When the reaction N-H* + Cu(acac)2 → N-Cu(acac)* + Hacac (first ligand exchange) on β-Si$_{3}$N$_{4}$(0001), surface coverage 6.0 NH$_{2}$ nm⁻² and 6.0 NH nm⁻² (slab model with a 1.50 nm² lateral cell) is calculated with HSE06-D3(BJ)//r2SCAN+rVV10 (remark: r2SCAN+rVV10 missed its lab check on barriers; a higher saddle may lie on the way; the saddle covers only a later part of the step), the activation barrier relative to the adsorbed state is 0.84 eV, the ΔE$_{TS}$ with reactants at infinite separation as reference is -0.34 eV and the effective energy barrier including the desorption step (largest climb from any state to any later state) is 1.47 eV.
We ran r2SCAN on an O atom (bonded to 1 In, 1 Ga and 1 Zn; 3.23 Å from the defect) at interstitial H (charge +1; as a hydroxyl; nearest metals Ga at 2.5 Å, In at 2.6 Å, In at 2.6 Å, In at 2.9 Å and In at 3.1 Å) in a-InGaZnO (In:Ga:Zn = 5:1:3) (remark: not checked against measurements; a learned potential made the glass; without the cell's charged background, about 0.2 eV higher per unit of positive charge; with the core hole its sign may differ) and found that its initial-state chemical shift of the O 1s binding energy from its mean in the defect-free film is 0.32 eV and its initial-state O 1s core-level binding energy shift relative to the same atom in the defect-free structure is -0.01 eV.